{"compound": "bismuth manganese gallium oxide BiMnGaO₅", "space_group": "Pbam, orthorhombic", "method": "r2SCAN+U", "net spin moment [μB per atom]": 0.00}
{"compound": "huntite-type NdGa₃B₄O₁₂", "method": "r2SCAN", "remark": "4f moments left out", "net spin moment [μB per atom]": 0.00}
{"compound": "quartz-type GeO₂", "method": "r2SCAN", "net spin moment [μB per atom]": 0.00}
{"compound": "KLuZnTe3", "space_group": "Cmcm", "method": "r2SCAN+rVV10", "net spin moment [μB per atom]": 0.00}